{"formula": "Cu2MnGeS4", "sg": "Pmn21", "xc": "DFT (PBE)", "remark": "doubtful: the gap is so narrow that the bands may be inverted", "hole mass (harmonic mean over directions) [m_e]": 0.323}
{"formula": "2H-CdI2", "case": "two-dimensional crystal, 2 layers", "xc": "LAK", "hole mass (harmonic mean over directions) [m_e]": 0.597}
{"formula": "orthorhombic Ba2ZrTiO6", "sg": "#38", "xc": "DFT (PBE)", "remark": "doubtful", "hole mass (harmonic mean over directions) [m_e]": 1.324}
{"formula": "Ag10P2S8I3Cl", "sg": "Cm", "xc": "DFT (r2SCAN)", "remark": "doubtful", "hole mass (harmonic mean over directions) [m_e]": 1.300}